Computed values

[r2SCANh] monoclinic AlReO4 in C2/m: total magnetic moment per atom = 0.00 μB/atom
[r2SCAN+rVV10] monoclinic RbGaTe2 in C2/c: total magnetic moment per atom = 0.00 μB/atom
[r2SCAN meta-GGA] rhombohedral Ti29O14N21 in R-3: total magnetic moment per atom = 0.00 μB/atom
[r2SCAN meta-GGA] KZnScSeS2 in Cmc21: total magnetic moment per atom = 0.00 μB/atom